Simulation summary

CsPt4Cd2In5 in No. 129, metal: Cs by r²SCAN+rVV10 -> lower limit of the electrochemical stability window vs. Cs 0.00 V, specific capacity for the first step of reduction by cesium 3 mAh/g, oxidation potential vs. Cs metal 0.02 V, Q_ox (first step, Cs extraction) 9 mAh/g